ScGeSe$_2$I (I$\bar{4}$m2)
functional: DFT-LDA
E$_{form}$: -0.90 eV per atom